DFT results

compound & system & functional & remark & ⁷¹Ga quadrupole coupling C_Q (eQV_zz/h) [MHz] \\
\hline
a-InGaZnO₄ at a low density of 4.75 g/cm³ & Ga atom (bonded to 4 O at 1.79 to 1.86 Å), non-defective cell, melt-quench realization 7 & LAK on r2SCAN geometries & such values missed their lab check; a learned potential made the glass & -9.1 \\